When an O atom (bonded to 1 In, 2 Ga and 1 Zn at 1.96 to 2.29 Å) in amorphous form of InGaZnO$_{4}$ (defect-free, melt-quenched sample 4) is calculated with r2SCAN with semicore states (remark: such values missed their lab check; a learned potential made the glass; the sign means little, as η is near 1), the C_Q(¹⁷O) is -2.05 MHz.